Simulation summary

crystal & symmetry & system & theory & remark & result \\
\hline
In2AsSb & Pmc21 & (110) surface, 11.6 Å film & TM & - & E$_{vac}$ − E$_{VBM}$ 4.73 eV \\
AlCu$_4$Ag$_2$ & No. 160 & - & SG4 & - & electronic DOS in a window of about ±0.4 eV centered on the Fermi energy 0.300 states/eV per atom \\
VAgK$_2$S$_4$ & No. 15 & neutral native sulfur interstitial (S$_{\mathrm{i}}$), 32-atom supercell, referenced to the pure elements & r2SCAN+SOC & doubtful: it includes the strain energy of another functional's geometry & E$_{form}$ 0.83 eV \\
Cu$_2$AgCo$_3$(11$\bar{2}$0) surface & No. 156 & d$_{slab}$ = 3.8 Å & EAM (force field) & - & surface formation energy 1.74 J m⁻² \\